tetragonal Cs$_2$TlInCl$_6$ in P4/mmm, No. 123 by PET-OMAD-S (machine-learned potential) => lowest optical phonon at the zone centre (negative if imaginary) 22.88 cm⁻¹